DFT results

* YCd2Si2 (P-3m1): PET-OMat-S (machine-learned potential) G<sub>Hill</sub> 29.78 GPa, E<sub>Hill</sub> 77.59 GPa, elastic stiffness constant C<sub>11</sub> 121.1 GPa, elastic stiffness constant C<sub>12</sub> 42.56 GPa, elastic stiffness constant C<sub>13</sub> 41.09 GPa, elastic stiffness constant C<sub>33</sub> 101.1 GPa
* AgCuO<sub>4</sub> (Amm2), at 5 GPa: DFT-PBE computed bandgap energy 0.00 eV
* MoReP2Cl2 (Cm), -4.5% biaxial strain in the (100) plane, other dimensions held: DFT-PBE electronic density of states near the Fermi level (within about 0.2 eV) 0.461 states/eV per atom
* CaCu<sub>2</sub>O<sub>4</sub> (I4<sub>1</sub>/a), -3% biaxial strain in the (001) plane: DFT-PBEsol (remark: doubtful) harmonic mean of the directional hole effective masses 3.547 m_0
* Ta<sub>3</sub>NbTi<sub>2</sub>C<sub>6</sub> (Pm): SevenNet-l3i5 (machine-learned potential) lowest Γ-point phonon frequency excluding acoustic modes (imaginary reported as negative) 92.17 cm-1
* LaLuY<sub>2</sub>O<sub>6</sub> (P3m1), -2.25% biaxial strain in the (0001) plane: LAK (remark: doubtful: it includes the strain energy of another functional's geometry) E(ε) − E(0) 17.29 meV atom⁻¹
* Pb<sub>3</sub>HfNb<sub>2</sub>O<sub>9</sub> (Cmmm): DFT-PBE average volume per atom 13.9 Å³ per atom
* LiCuS (P-42m): DFT-PBEsol electron effective mass m* 0.15 m_0
* SnSi<sub>3</sub>O<sub>8</sub> (C2): rigid-ion Morse (force field) B<sub>0</sub> 10 GPa
* MgAg<sub>2</sub>In (Fm-3m), -3% uniaxial strain along [111]: DFT-PBE lattice parameter along the a axis 6.730 Å, density 7.740 g/cm³, mean nearest-neighbour (NN) spacing 2.838 Å, minimum first-shell distance around Ag 2.832 Å, longest Ag–X distance (X = first-shell neighbor) 2.941 Å, mean transverse strain ε<sub>trans</sub> 0.595 %
* ScAlN<sub>2</sub> (P4/mmm), +1.6% biaxial strain in the (100) plane: r2SCAN+D3(BJ) average volume per atom 10.2 Å³ per atom
* MgCdZn<sub>2</sub>S<sub>4</sub> (P3m1): MACE-MPA-0 (machine-learned potential) elastic stiffness constant C<sub>44</sub> 18.62 GPa